Computed values

crystal	symmetry	functional	volume [Å³/atom]
HfTaCP	R3m	r2SCAN	14.2